Relaxed structures from a DFT study of Mo on Si's site at the C core of the Frank partial of vacancy type in SiC (P63mc)

They can include metastable forms and reference structures, such as a clean host or a free molecule. Learned potentials proposed many of the starting structures, and made any amorphous part.

The defect in the dipole's cell (C360MoSi359, net moment 2 μB), relaxed in r2SCAN:
720
Lattice="15.9459 -19.0004 0.0069 16.0182 19.0004 0.1043 0 0 12.3107" pbc="T T T"
Si 19.473 -8.436 0.048
C 14.196 -6.484 0.048
C 21.252 -9 0.052
C 19.482 -6.548 0.071
Si 15.984 -5.926 0.067
Si 21.237 -5.868 0.074
C 16.034 -4.056 0.103
C 21.256 -4.002 0.094
C 10.707 -3.635 0.051
Si 17.8 -3.437 0.109
Si 12.606 -3.329 0.1
C 17.885 -1.565 0.149
C 8.995 2.826 0.124
Si 21.251 3.992 0.147
C 10.689 5.588 0.119
Si 7.117 5.739 0.068
C 16.012 5.928 0.124
C 21.277 5.853 0.107
Si 12.457 6.365 0.121
Si 17.771 6.57 0.116
C 7.126 7.647 0.066
C 12.467 8.246 0.098
C 17.768 8.463 0.091
Si 10.659 8.674 0.088
Si 15.99 9.075 0.091
C 10.662 10.557 0.066
C 12.853 -1.536 0.176
Mo 10.851 -1.183 0.207
Si 16.145 -0.936 0.16
Si 21.365 -0.914 0.151
C 16.135 0.929 0.193
Si 14.398 1.548 0.208
Si 19.545 1.551 0.223
C 14.299 3.407 0.164
C 19.497 3.422 0.157
Si 10.738 3.723 0.159
Si 16.036 4.055 0.154
C 11.068 0.861 0.31
C 21.282 0.916 0.304
Si 9.252 0.973 0.426
Si 6.333 0.236 1.231
C 4.475 -0.358 1.345
C 25.258 0.462 1.344
C 7.968 -3.321 1.408
C 2.617 -2.903 1.444
Si 4.443 -2.307 1.42
Si 0.782 0.324 1.425
C 16.778 -16.753 1.469
C 18.615 -14.201 1.52
C 13.231 -14.034 1.499
Si 15.03 -13.485 1.512
Si 20.404 -13.52 1.548
C 15.04 -11.566 1.542
C 9.73 -11.091 1.517
Si 13.284 -10.816 1.535
C 7.944 -8.378 1.499
Si 11.511 -8.132 1.534
C 11.516 -6.242 1.549
C 6.156 -5.676 1.476
Si 7.959 -5.221 1.463
Si 24.232 -1.104 1.538
C 30.887 -0.306 1.536
Si 27.184 0.533 1.478
C 6.342 2.283 1.481
Si 2.66 2.877 1.47
C 20.4 -11.591 1.574
Si 18.607 -10.997 1.562
C 18.598 -9.097 1.58
C 13.263 -8.922 1.553
C 23.924 -8.753 1.601
Si 16.83 -8.456 1.576
Si 22.118 -8.31 1.596
C 16.845 -6.566 1.602
C 22.118 -6.441 1.61
Si 18.612 -5.937 1.613
Si 13.343 -5.83 1.593
Si 23.866 -5.715 1.6
C 18.65 -4.064 1.642
C 13.407 -3.986 1.647
C 23.846 -3.893 1.597
Si 20.401 -3.405 1.641
Si 25.498 -2.979 1.592
C 29.106 -2.935 1.566
C 27.364 2.524 1.562
Si 29.186 3.029 1.574
Si 8.041 3.292 1.633
Si 23.879 3.804 1.577
C 8.03 5.206 1.617
C 23.934 5.651 1.588
Si 25.754 6.009 1.6
Si 9.778 6.088 1.647
Si 20.416 6.51 1.644
C 9.797 7.973 1.629
Si 7.982 8.368 1.606
C 15.122 8.42 1.635
C 20.417 8.392 1.622
Si 23.994 8.731 1.607
Si 13.328 8.937 1.631
Si 18.654 9.077 1.626
C 13.317 10.837 1.608
C 18.638 10.975 1.607
Si 11.509 11.293 1.602
Si 22.197 11.417 1.602
Si 16.854 11.632 1.604
C 11.494 13.209 1.589
C 16.835 13.554 1.583
Si 13.213 14.085 1.58
Si 18.63 14.173 1.577
Si 14.966 16.754 1.554
Si 15.192 -3.412 1.653
Si 9.772 -2.985 1.659
C 15.308 -1.552 1.711
C 20.499 -1.545 1.683
Si 13.582 -0.904 1.727
Si 18.741 -0.937 1.694
Si 16.966 1.562 1.732
C 11.683 3.304 1.71
C 16.9 3.438 1.697
C 22.095 3.362 1.69
Si 13.412 3.982 1.698
Si 18.645 4.056 1.691
C 13.372 5.835 1.665
C 18.643 5.932 1.659
Si 15.126 6.533 1.659
C 13.586 0.931 1.764
C 18.704 0.928 1.752
Si 11.837 1.482 1.807
Si 22.171 1.516 1.882
C 9.783 -1.158 1.98
C 8.687 -0.05 2.113
C 7.224 -0.535 2.648
Si 24.479 1.278 2.831
Si 7.161 -2.501 2.908
Si 3.555 0.305 2.92
C 14.038 -16.69 3.004
Si 15.87 -16.097 3.013
C 15.911 -14.171 3.047
Si 12.381 -13.293 3.043
Si 8.845 -7.841 3.04
C 8.829 -5.941 3.018
Si 5.304 -4.946 3.008
C 5.331 -3.003 2.971
C 1.709 -0.325 2.955
C 28.056 -0.269 3.039
C 3.581 2.236 3.001
Si 5.4 2.907 3.029
Si 17.711 -13.556 3.062
C 17.716 -11.637 3.093
C 12.383 -11.378 3.069
Si 15.942 -10.968 3.086
Si 21.264 -10.889 3.122
Si 10.637 -10.561 3.058
C 15.935 -9.073 3.108
C 21.252 -9 3.129
C 10.6 -8.666 3.067
Si 14.178 -8.363 3.1
Si 19.473 -8.436 3.126
Si 24.797 -8.046 3.141
C 14.197 -6.487 3.128
C 19.482 -6.548 3.148
C 24.799 -6.174 3.138
Si 15.985 -5.929 3.145
Si 10.658 -5.561 3.093
Si 26.52 -5.272 3.134
Si 22.994 -3.318 3.135
C 26.493 -3.342 3.127
Si 28.155 -2.335 3.1
C 23.161 -1.422 3.11
Si 29.956 0.357 3.072
C 24.699 3.096 3.094
Si 26.544 3.329 3.111
C 5.381 4.869 3.08
C 26.601 5.253 3.135
Si 7.117 5.74 3.144
Si 23.076 6.334 3.139
C 7.126 7.648 3.142
C 23.077 8.21 3.145
C 10.662 10.558 3.143
C 21.301 10.849 3.144
C 15.972 10.98 3.147
Si 14.171 11.549 3.143
Si 19.534 11.587 3.142
C 14.143 13.492 3.123
C 19.521 13.506 3.12
Si 15.923 14.187 3.118
C 15.896 16.116 3.096
Si 17.718 16.75 3.085
Si 21.237 -5.868 3.152
C 16.038 -4.06 3.184
C 21.256 -4.002 3.171
C 10.707 -3.698 3.151
Si 17.802 -3.437 3.189
Si 12.547 -3.328 3.176
C 17.89 -1.565 3.232
Si 16.153 -0.933 3.244
Si 21.365 -0.914 3.228
C 8.99 2.878 3.208
C 14.301 3.412 3.244
C 19.497 3.423 3.235
Si 10.739 3.743 3.234
Si 21.252 3.993 3.225
Si 16.037 4.057 3.232
C 10.691 5.601 3.195
C 16.013 5.93 3.202
C 21.278 5.854 3.184
Si 12.459 6.371 3.198
Si 17.772 6.572 3.194
C 12.468 8.25 3.175
C 17.768 8.464 3.169
Si 10.659 8.676 3.165
Si 21.32 8.959 3.156
Si 15.99 9.077 3.169
C 12.687 -1.503 3.256
C 16.138 0.932 3.275
Si 14.402 1.554 3.289
Si 19.546 1.552 3.301
Si 10.976 -0.858 3.354
C 11.038 0.926 3.381
C 21.282 0.916 3.382
Si 9.218 1.049 3.504
Si 6.331 0.234 4.312
C 4.477 -0.357 4.43
C 25.259 0.462 4.422
C 16.778 -16.752 4.547
Si 7.966 -5.216 4.54
C 7.993 -3.308 4.485
C 2.618 -2.902 4.523
Si 4.444 -2.305 4.498
Si 0.782 0.324 4.503
Si 2.66 2.877 4.548
C 18.615 -14.201 4.598
C 13.231 -14.034 4.577
Si 15.03 -13.486 4.59
Si 20.405 -13.52 4.627
C 15.04 -11.568 4.619
C 9.731 -11.091 4.593
Si 18.607 -10.997 4.639
Si 13.285 -10.819 4.613
C 13.264 -8.927 4.631
C 7.943 -8.381 4.578
Si 11.513 -8.141 4.614
C 11.519 -6.258 4.63
C 6.161 -5.67 4.554
C 29.106 -2.935 4.644
Si 24.233 -1.104 4.616
C 30.887 -0.306 4.614
Si 27.184 0.533 4.555
C 6.343 2.287 4.561
C 27.364 2.524 4.639
Si 14.966 16.754 4.632
C 20.4 -11.59 4.652
C 18.598 -9.098 4.658
C 23.924 -8.752 4.678
Si 16.83 -8.457 4.654
Si 22.118 -8.309 4.673
C 16.846 -6.568 4.68
C 22.118 -6.441 4.687
Si 18.613 -5.938 4.691
Si 13.34 -5.826 4.666
Si 23.866 -5.714 4.678
C 18.652 -4.065 4.72
C 13.399 -3.977 4.711
C 23.846 -3.893 4.674
Si 15.187 -3.416 4.725
Si 20.402 -3.406 4.719
Si 9.813 -3 4.691
Si 25.499 -2.98 4.669
Si 29.186 3.029 4.652
Si 8.035 3.313 4.717
Si 23.88 3.804 4.654
C 8.026 5.22 4.7
C 23.934 5.651 4.666
C 13.374 5.842 4.742
C 18.643 5.933 4.736
Si 25.755 6.009 4.678
Si 9.777 6.094 4.726
Si 15.127 6.536 4.737
Si 20.416 6.511 4.721
C 9.796 7.977 4.707
Si 7.981 8.369 4.684
C 15.123 8.422 4.713
C 20.417 8.393 4.699
Si 23.994 8.729 4.685
Si 13.328 8.939 4.709
Si 18.654 9.078 4.703
C 13.317 10.838 4.686
C 18.639 10.977 4.685
Si 11.508 11.294 4.68
Si 22.2 11.42 4.68
Si 16.854 11.633 4.682
C 11.493 13.21 4.667
C 16.836 13.555 4.661
Si 13.213 14.085 4.658
Si 18.632 14.174 4.654
C 15.284 -1.552 4.773
C 20.501 -1.545 4.762
Si 13.556 -0.911 4.797
Si 18.744 -0.937 4.773
C 13.575 0.93 4.834
C 18.706 0.929 4.83
Si 16.969 1.564 4.811
C 11.686 3.327 4.786
C 16.902 3.44 4.775
C 22.096 3.362 4.768
Si 13.416 3.992 4.776
Si 18.646 4.057 4.769
C 9.948 -1.175 4.911
Si 11.836 1.515 4.888
Si 22.172 1.517 4.959
C 8.764 -0.066 5.14
C 7.275 -0.55 5.697
Si 24.48 1.278 5.908
C 5.339 -3.001 6.046
Si 7.173 -2.503 5.979
C 1.71 -0.324 6.033
Si 3.557 0.305 5.999
C 14.038 -16.69 6.082
Si 15.87 -16.097 6.091
C 15.911 -14.171 6.124
Si 17.711 -13.556 6.14
Si 12.381 -13.294 6.121
C 12.383 -11.38 6.147
Si 10.637 -10.563 6.136
C 10.599 -8.672 6.146
Si 8.845 -7.843 6.117
C 8.831 -5.944 6.096
Si 5.308 -4.944 6.085
C 28.056 -0.269 6.117
C 3.582 2.237 6.079
Si 5.401 2.908 6.107
C 17.716 -11.637 6.171
Si 15.942 -10.968 6.164
Si 21.263 -10.887 6.2
C 15.935 -9.073 6.185
C 21.252 -8.999 6.207
Si 14.178 -8.363 6.177
Si 19.473 -8.436 6.203
Si 24.797 -8.046 6.219
C 14.197 -6.485 6.202
C 19.483 -6.549 6.226
C 24.799 -6.174 6.216
Si 15.984 -5.929 6.221
Si 21.238 -5.868 6.229
Si 10.661 -5.567 6.169
Si 26.52 -5.272 6.212
C 21.258 -4.002 6.249
C 10.711 -3.705 6.217
Si 22.995 -3.318 6.213
C 26.493 -3.342 6.205
Si 28.155 -2.335 6.177
C 23.163 -1.422 6.187
Si 29.956 0.357 6.15
C 24.699 3.097 6.172
Si 26.544 3.329 6.188
C 5.381 4.87 6.16
C 26.601 5.252 6.212
Si 7.115 5.746 6.226
Si 23.076 6.334 6.216
C 7.126 7.652 6.222
C 23.077 8.209 6.223
C 17.768 8.464 6.247
Si 10.659 8.677 6.244
Si 21.321 8.959 6.233
Si 15.991 9.078 6.247
C 10.661 10.559 6.221
C 21.302 10.85 6.221
C 15.972 10.981 6.225
Si 14.172 11.55 6.221
Si 19.535 11.588 6.219
C 14.143 13.492 6.2
C 19.524 13.508 6.197
Si 15.923 14.187 6.196
C 15.896 16.117 6.174
Si 17.719 16.751 6.163
C 16.035 -4.059 6.257
Si 17.8 -3.438 6.264
Si 12.551 -3.332 6.254
C 17.881 -1.564 6.304
C 12.697 -1.507 6.337
Si 16.141 -0.934 6.313
Si 21.368 -0.914 6.306
C 16.134 0.931 6.348
C 8.991 2.867 6.279
C 14.3 3.411 6.319
C 19.498 3.423 6.312
Si 10.738 3.747 6.312
Si 21.253 3.993 6.302
Si 16.038 4.058 6.309
C 10.689 5.604 6.274
C 16.013 5.931 6.28
C 21.278 5.854 6.262
Si 12.459 6.374 6.276
Si 17.772 6.572 6.271
C 12.468 8.251 6.253
Si 10.99 -0.857 6.388
Si 14.399 1.552 6.362
Si 19.548 1.553 6.378
C 11.052 0.93 6.451
C 21.284 0.917 6.46
Si 9.23 1.029 6.562
Si 6.354 0.232 7.384
C 4.488 -0.356 7.503
C 25.258 0.463 7.5
C 16.778 -16.752 7.625
C 6.161 -5.671 7.632
Si 7.966 -5.22 7.617
C 7.994 -3.313 7.561
C 2.62 -2.901 7.599
Si 4.448 -2.304 7.573
Si 0.782 0.324 7.581
Si 27.184 0.533 7.633
C 6.347 2.284 7.638
Si 2.66 2.878 7.626
C 18.615 -14.201 7.676
C 13.231 -14.034 7.655
Si 15.03 -13.486 7.668
Si 20.404 -13.52 7.705
C 15.041 -11.568 7.697
C 20.4 -11.59 7.731
C 9.731 -11.092 7.673
Si 18.607 -10.997 7.717
Si 13.285 -10.819 7.69
C 18.598 -9.098 7.736
C 13.265 -8.927 7.708
Si 16.83 -8.457 7.731
C 7.943 -8.382 7.656
Si 11.514 -8.143 7.691
C 11.52 -6.263 7.707
Si 13.341 -5.829 7.743
Si 9.815 -3.005 7.746
Si 25.499 -2.98 7.747
C 29.106 -2.935 7.721
Si 24.233 -1.104 7.694
C 30.887 -0.306 7.692
C 27.364 2.524 7.717
Si 29.185 3.029 7.73
Si 23.88 3.804 7.732
C 23.934 5.651 7.744
C 11.494 13.21 7.744
C 16.836 13.555 7.738
Si 13.213 14.086 7.736
Si 18.633 14.174 7.731
Si 14.966 16.755 7.709
C 23.924 -8.752 7.757
Si 22.118 -8.309 7.751
C 16.846 -6.568 7.757
C 22.118 -6.441 7.765
Si 18.613 -5.938 7.767
Si 23.866 -5.714 7.756
C 18.652 -4.065 7.795
C 13.4 -3.98 7.789
C 23.846 -3.893 7.753
Si 15.188 -3.417 7.802
Si 20.402 -3.406 7.796
C 15.287 -1.553 7.849
C 20.501 -1.545 7.836
Si 18.744 -0.936 7.845
Si 8.038 3.306 7.791
C 22.096 3.362 7.846
Si 18.646 4.057 7.846
C 8.028 5.215 7.777
C 13.374 5.842 7.819
C 18.643 5.933 7.814
Si 25.755 6.009 7.756
Si 9.778 6.092 7.806
Si 15.127 6.536 7.815
Si 20.416 6.51 7.799
C 9.796 7.976 7.786
Si 7.981 8.369 7.764
C 15.123 8.422 7.79
C 20.417 8.393 7.776
Si 23.994 8.728 7.763
Si 13.328 8.938 7.788
Si 18.654 9.078 7.781
C 13.317 10.838 7.764
C 18.639 10.977 7.762
Si 11.509 11.294 7.758
Si 22.199 11.418 7.757
Si 16.855 11.633 7.759
C 9.948 -1.174 7.919
Si 13.561 -0.913 7.872
C 13.579 0.928 7.91
C 18.705 0.929 7.905
Si 16.969 1.564 7.885
C 11.686 3.326 7.863
C 16.902 3.44 7.851
Si 13.417 3.992 7.853
Si 11.843 1.515 7.962
Si 22.172 1.517 8.038
C 8.768 -0.067 8.205
C 7.282 -0.56 8.772
Si 24.479 1.278 8.986
C 5.335 -3.003 9.122
Si 7.168 -2.512 9.054
C 1.711 -0.325 9.109
Si 3.56 0.305 9.073
C 14.037 -16.69 9.159
Si 15.87 -16.097 9.169
C 15.911 -14.171 9.202
Si 17.711 -13.556 9.218
Si 12.381 -13.293 9.199
C 17.716 -11.637 9.249
C 12.383 -11.379 9.225
Si 15.942 -10.968 9.242
Si 10.637 -10.562 9.215
C 10.6 -8.669 9.226
Si 8.844 -7.846 9.194
C 8.828 -5.947 9.174
Si 10.659 -5.572 9.242
Si 5.305 -4.948 9.163
C 28.056 -0.269 9.194
Si 29.955 0.357 9.228
C 3.583 2.236 9.156
Si 5.402 2.905 9.184
C 24.699 3.097 9.25
C 5.381 4.868 9.237
Si 17.72 16.751 9.239
Si 21.264 -10.889 9.278
C 15.935 -9.073 9.263
C 21.252 -9 9.285
Si 14.179 -8.364 9.254
Si 19.473 -8.436 9.281
Si 24.798 -8.046 9.296
C 14.198 -6.488 9.278
C 19.482 -6.548 9.304
C 24.799 -6.174 9.294
Si 15.985 -5.929 9.298
Si 21.237 -5.868 9.307
Si 26.52 -5.272 9.29
C 16.039 -4.06 9.332
C 21.256 -4.001 9.327
C 10.708 -3.709 9.279
Si 17.802 -3.438 9.339
Si 12.551 -3.334 9.331
Si 22.994 -3.318 9.291
C 26.493 -3.342 9.283
Si 28.155 -2.335 9.255
C 23.16 -1.422 9.265
Si 26.544 3.329 9.266
C 26.601 5.252 9.29
Si 7.118 5.739 9.304
C 21.278 5.854 9.34
Si 23.076 6.334 9.295
Si 17.772 6.571 9.349
C 7.126 7.648 9.301
C 12.468 8.249 9.331
C 23.077 8.209 9.301
C 17.768 8.464 9.324
Si 10.659 8.675 9.322
Si 21.32 8.957 9.311
Si 15.99 9.076 9.325
C 10.662 10.558 9.299
C 21.301 10.847 9.298
C 15.972 10.98 9.303
Si 14.172 11.55 9.298
Si 19.534 11.587 9.297
C 14.143 13.492 9.278
C 19.522 13.507 9.275
Si 15.923 14.187 9.273
C 15.897 16.117 9.251
C 17.891 -1.565 9.376
C 12.694 -1.509 9.412
Si 10.985 -0.859 9.407
Si 16.155 -0.933 9.383
Si 21.365 -0.914 9.383
C 16.138 0.932 9.422
Si 14.402 1.554 9.437
C 8.993 2.862 9.355
C 14.3 3.411 9.395
C 19.497 3.423 9.39
Si 10.741 3.737 9.395
Si 21.252 3.992 9.38
Si 16.037 4.057 9.387
C 10.691 5.597 9.354
C 16.013 5.93 9.357
Si 12.459 6.37 9.355
C 11.058 0.922 9.522
C 21.282 0.916 9.537
Si 19.546 1.552 9.455
Si 9.241 1.029 9.63
Si 6.346 0.23 10.463
C 7.962 -3.341 10.639
C 4.484 -0.359 10.579
C 25.258 0.462 10.578
C 16.778 -16.752 10.702
C 13.231 -14.034 10.733
Si 15.03 -13.486 10.745
C 7.944 -8.379 10.736
C 6.151 -5.682 10.71
Si 7.954 -5.235 10.695
C 2.619 -2.902 10.676
Si 4.446 -2.307 10.65
Si 0.782 0.324 10.657
Si 27.184 0.533 10.711
C 6.346 2.279 10.715
Si 2.66 2.877 10.703
C 18.615 -14.201 10.753
Si 20.404 -13.52 10.782
C 15.04 -11.567 10.775
C 20.399 -11.591 10.808
C 9.73 -11.092 10.751
Si 18.606 -10.997 10.795
Si 13.285 -10.817 10.768
C 18.598 -9.097 10.813
C 13.264 -8.923 10.786
C 23.924 -8.753 10.834
Si 16.83 -8.456 10.809
Si 22.118 -8.31 10.829
Si 11.512 -8.135 10.772
C 16.845 -6.566 10.835
C 22.118 -6.441 10.843
C 11.518 -6.247 10.788
Si 18.612 -5.937 10.846
Si 13.344 -5.831 10.818
Si 23.866 -5.714 10.833
C 23.846 -3.893 10.83
Si 9.775 -3.029 10.774
Si 25.498 -2.979 10.825
C 29.106 -2.935 10.799
C 9.799 -1.194 10.817
Si 24.232 -1.104 10.771
C 30.887 -0.306 10.769
C 27.364 2.524 10.795
Si 29.185 3.029 10.807
Si 23.879 3.804 10.81
C 23.934 5.651 10.821
Si 25.754 6.009 10.834
Si 7.982 8.367 10.841
Si 23.994 8.73 10.842
C 13.317 10.837 10.841
C 18.638 10.975 10.839
Si 11.509 11.293 10.835
Si 22.195 11.413 10.836
Si 16.854 11.632 10.837
C 11.494 13.209 10.822
C 16.835 13.554 10.816
Si 13.214 14.085 10.814
Si 18.631 14.173 10.809
Si 14.966 16.754 10.787
C 18.65 -4.064 10.874
C 13.409 -3.987 10.856
Si 15.195 -3.414 10.874
Si 20.401 -3.405 10.874
C 15.312 -1.553 10.911
C 20.499 -1.545 10.916
Si 13.589 -0.906 10.938
Si 18.741 -0.937 10.925
Si 8.041 3.291 10.873
C 11.683 3.297 10.945
C 16.9 3.438 10.929
C 22.095 3.362 10.923
Si 13.411 3.979 10.932
Si 18.645 4.056 10.924
C 8.03 5.206 10.856
C 13.372 5.833 10.897
C 18.643 5.932 10.892
Si 9.778 6.087 10.884
Si 15.125 6.532 10.892
Si 20.416 6.51 10.877
C 9.797 7.973 10.864
C 15.122 8.419 10.868
C 20.417 8.392 10.854
Si 13.328 8.936 10.866
Si 18.654 9.077 10.859
C 13.588 0.929 10.983
C 18.704 0.928 10.984
Si 16.966 1.562 10.964
Si 11.838 1.47 11.058
Si 22.171 1.516 11.115
C 8.752 -0.108 11.292
C 7.259 -0.572 11.857
Si 7.158 -2.523 12.137
Si 24.479 1.278 12.064
C 14.038 -16.69 12.237
Si 15.87 -16.097 12.246
Si 5.301 -4.951 12.241
C 5.328 -3.009 12.201
C 1.709 -0.325 12.186
Si 3.555 0.304 12.15
C 3.581 2.236 12.233
C 15.911 -14.171 12.28
Si 17.711 -13.556 12.295
Si 12.381 -13.293 12.276
C 17.715 -11.637 12.326
C 12.383 -11.378 12.302
Si 15.941 -10.967 12.319
Si 10.637 -10.561 12.292
C 15.935 -9.072 12.341
C 10.6 -8.668 12.302
Si 14.179 -8.362 12.332
Si 8.85 -7.838 12.273
C 8.837 -5.931 12.252
Si 10.661 -5.53 12.322
Si 28.155 -2.335 12.333
C 23.16 -1.422 12.343
C 28.056 -0.269 12.272
Si 29.956 0.357 12.305
Si 5.4 2.906 12.262
C 24.699 3.096 12.327
Si 26.544 3.329 12.344
C 5.38 4.869 12.313
C 15.896 16.116 12.328
Si 17.719 16.75 12.317
Si 21.264 -10.889 12.355
Si 24.798 -8.046 12.374
C 24.799 -6.174 12.371
Si 26.52 -5.273 12.367
Si 22.994 -3.318 12.368
C 26.493 -3.342 12.361
C 26.601 5.253 12.368
Si 23.075 6.334 12.372
C 23.076 8.209 12.379
Si 21.319 8.957 12.39
C 21.299 10.846 12.378
C 15.972 10.979 12.38
Si 14.172 11.549 12.376
Si 19.533 11.585 12.375
C 14.143 13.491 12.356
C 19.519 13.505 12.353
Si 15.923 14.187 12.351
